Computed values

According to vdW-DF3-opt2, Sc2IrCoGa4 (space group Amm2) has a density of states within about 0.2 eV of the Fermi level of 0.693 states/eV per atom.
According to r²SCAN, the (100) surface of MgPt5Ag2 (space group I4/mmm) (5.9 Å film) has a density of states within about 0.2 eV of the Fermi level of 0.846 states/eV per atom.
At the LDA level, a Sc3Se2S2(001) slab (space group C2/m) (6.4 Å thin film) shows a density of states within about 0.2 eV of the Fermi level of 0.420 states/eV per atom.
At the HSE06 level, the (100) surface of In3Ga2Sn2 (space group C2/m) (5.1 Å film) shows a density of states within about 0.2 eV of the Fermi level of 0.452 states/eV per atom.
At the r²SCAN level, a Mg5Pt6In(001) slab (space group Immm) (6.3 Å thin film) shows a density of states within about 0.2 eV of the Fermi level of 0.366 states/eV per atom.
According to r2SCAN-L, CaCu2As2 (space group P4/nmm) has a density of states within about 0.2 eV of the Fermi level of 0.293 states/eV per atom.
According to PBEsol, a Fe5Pt5Pd2(100) slab (space group C2/m) (6.0 Å thin film) has a density of states within about 0.2 eV of the Fermi level of 1.021 states/eV per atom, a spin polarisation near the Fermi level of -50.42 % and a largest spin moment on one atom of 3.223 μB.
According to PBEsol, a TaWO4(100) slab (space group Pmn21) (4.1 Å thin film) has a density of states within about 0.2 eV of the Fermi level of 0.278 states/eV per atom.
At the WC level, a (001) film of manganese disilicide (with a thickness of about 15 Å) shows a density of states within about 0.2 eV of the Fermi level of 0.541 states/eV per atom, a spin polarisation near the Fermi level of 61.22 % and a largest spin moment on one atom of 1.037 μB.
At the PBEsol level, a (101) film of SrRuGa (thickness ≈ 8 Å, indices referred to the ordered cell, Sn substituted for the outermost Ga) shows a density of states within about 0.2 eV of the Fermi level of 0.962 states/eV per atom.
According to HISS, Ir2CoPt (space group R3m) has a density of states within about 0.2 eV of the Fermi level of 0.366 states/eV per atom, a spin polarisation near the Fermi level of -1.60 % and a largest spin moment on one atom of 2.332 μB.
According to r²SCAN, a Sc5Se4S(010) slab (space group Immm) (8.0 Å thin film) has a density of states within about 0.2 eV of the Fermi level of 0.578 states/eV per atom.
At the HSE06 level, a TaNiP(100) slab (space group Pnma) (9.1 Å thin film) shows a density of states within about 0.2 eV of the Fermi level of 0.373 states/eV per atom.
At the r2SCAN+SOC level, the (100) surface of Sc3GeN (space group P4/mbm) (12.2 Å film) shows a density of states within about 0.2 eV of the Fermi level of 0.886 states/eV per atom.
According to PBEsol, an YPt3As(100) slab (space group I4mm) (4.0 Å thin film) (remark: doubtful) has a density of states within about 0.2 eV of the Fermi level of 0.593 states/eV per atom.
According to r²SCAN, a CaInN(100) slab (space group P4/nmm) (10.9 Å thin film) has a density of states within about 0.2 eV of the Fermi level of 0.145 states/eV per atom.
At the HSE06 level, an Ag4SnSb(110) slab (space group P4/mmm) (10.5 Å thin film) shows a density of states within about 0.2 eV of the Fermi level of 0.240 states/eV per atom.
At the r²SCAN level, a Mg2Au4AgAl(11-20) slab (space group R-3m) (4.5 Å thin film) shows a density of states within about 0.2 eV of the Fermi level of 0.388 states/eV per atom.
According to HSE06, a LaPd2GeSb(110) slab (space group P4/nmm) (4.5 Å thin film) has a density of states within about 0.2 eV of the Fermi level of 0.488 states/eV per atom.
At the r²SCAN level, an orthorhombic TiPd martensite(100) slab (6.8 Å thin film) (remark: doubtful) shows a density of states within about 0.2 eV of the Fermi level of 1.380 states/eV per atom.
According to LDA, Ti3Se (space group Cmcm) has a density of states within about 0.2 eV of the Fermi level of 0.843 states/eV per atom.
At the LDA level, the (101) surface of Sc5Ru4Au (space group P4/mmm) (9.4 Å film) shows a density of states within about 0.2 eV of the Fermi level of 0.797 states/eV per atom.
According to PBEsol, a RuCuAl3(110) slab (space group I4mm) (8.8 Å thin film) (remark: doubtful) has a density of states within about 0.2 eV of the Fermi level of 0.393 states/eV per atom.
At the r2SCAN+SOC level, a Pt7Cu4(010) slab (space group P-1) (13.8 Å thin film) shows a density of states within about 0.2 eV of the Fermi level of 0.921 states/eV per atom.